[DFT-r2SCAN] orthorhombic lead bromide, pressure: 4 GPa: isotropic shear modulus μ (Hill approximation) = 14.35 GPa, modulus of elasticity (Hill average) = 39.08 GPa, νH = 0.362, vL (polycrystal) = 3.013 km s⁻¹, transverse acoustic velocity vT in polycrystalline form = 1.402 km s⁻¹
[DFT-PBEsol] Na2RbOCl in P4/mbm, no. 127: isotropic shear modulus μ (Hill approximation) = 16.50 GPa, modulus of elasticity (Hill average) = 39.41 GPa, elastic stiffness coefficient c11 = 61.25 GPa, elastic stiffness coefficient c12 = 7.84 GPa, elastic stiffness coefficient c13 = 3.14 GPa, elastic stiffness coefficient c33 = 45.52 GPa